Q: What does DD-PBE0 + transition-state theory with r2SCAN prefactors give for H_i defect in amorphous In-Ge oxide, cation ratio In:Ge = 5:1 (model 6 (155 atoms/cell)) (remark: a learned potential made the glass; the activation energy is too high, to judge by measurements on In-Ga-Zn oxides)?
A: The Arrhenius activation energy of the defect diffusivity (q = +1, 100–400 °C) is 1.02 eV and the log10 of the diffusion pre-exponential factor D0 in cm²/s, charge state +1, 100 to 400 °C is -2.0.

Task: estimate the DD-PBE0 + transition-state theory with r2SCAN prefactors result for H_i defect in amorphous In-Ti oxide, cation ratio In:Ti = 5:1 (model 6 (155 atoms/cell)) (remark: a learned potential made the glass; the activation energy is too high, to judge by measurements on In-Ga-Zn oxides).
Answer: Arrhenius activation energy of the defect diffusivity (q = +1, 100–400 °C) 1.32 eV and log10 of the diffusion pre-exponential factor D0 in cm²/s, charge state +1, 100 to 400 °C -0.9

Task: estimate the DD-PBE0 + transition-state theory with r2SCAN prefactors result for H_i in a-In-Sn-Zn-O (In:Sn:Zn = 3:1:2) (model 3 (145 atoms/cell)) (remark: a learned potential made the glass; the activation energy is too high, to judge by measurements on In-Ga-Zn oxides).
Answer: Arrhenius activation energy of the defect diffusivity (q = +1, 100–400 °C) 1.12 eV and log10 of the diffusion pre-exponential factor D0 in cm²/s, charge state +1, 100 to 400 °C -1.3

Q: What does HSE06 + transition-state theory with r2SCAN prefactors give for H_i defect in amorphous In-Hf oxide, cation ratio In:Hf = 5:1 (model 1 (155 atoms/cell)) (remark: a learned potential made the glass; the activation energy is too high, to judge by measurements on In-Ga-Zn oxides)?
A: The Arrhenius activation energy of the defect diffusivity (q = +1, 100–400 °C) is 1.27 eV and the log10 of the diffusion pre-exponential factor D0 in cm²/s, charge state +1, 100 to 400 °C is -1.3.

Task: estimate the HSE06 + transition-state theory with r2SCAN prefactors result for H_i in a-In-Sn-Zn-O (In:Sn:Zn = 1:1:1) (model 6 (150 atoms/cell)) (remark: a learned potential made the glass; the activation energy is too high, to judge by measurements on In-Ga-Zn oxides).
Answer: Arrhenius activation energy of the defect diffusivity (q = +1, 100–400 °C) 1.38 eV and log10 of the diffusion pre-exponential factor D0 in cm²/s, charge state +1, 100 to 400 °C -1.2

Q: What does HSE06 + transition-state theory with r2SCAN prefactors give for hydrogen interstitial (H_i) in amorphous SnO₂ (model 4 (156 atoms/cell)) (remark: a learned potential made the glass; the activation energy is too high, to judge by measurements on In-Ga-Zn oxides)?
A: The Arrhenius activation energy of the defect diffusivity (q = +1, 100–400 °C) is 1.20 eV and the log10 of the diffusion pre-exponential factor D0 in cm²/s, charge state +1, 100 to 400 °C is -1.8.

Q: What does r2SCAN + transition-state theory give for interstitial H in amorphous In-Sn oxide (In:Sn = 5:1) (155-atom sample no. 4) (remark: a learned potential made the glass; the activation energy is too high, to judge by measurements on In-Ga-Zn oxides)?
A: The Arrhenius activation energy of the defect diffusivity (q = +1, 100–400 °C) is 1.47 eV and the log10 of the diffusion pre-exponential factor D0 in cm²/s, charge state +1, 100 to 400 °C is -1.4.

Q: What does HSE06 + transition-state theory with r2SCAN prefactors give for H_i in a-In-W-Zn-O (In:W:Zn = 3:1:2) (model 4 (155 atoms/cell)) (remark: a learned potential made the glass; the activation energy is too high, to judge by measurements on In-Ga-Zn oxides)?
A: The Arrhenius activation energy of the defect diffusivity (q = +1, 100–400 °C) is 1.48 eV and the log10 of the diffusion pre-exponential factor D0 in cm²/s, charge state +1, 100 to 400 °C is -2.2.